Mg12Ba [I4/mmm] by DFT (r2SCAN) → formation energy -0.04 eV per atom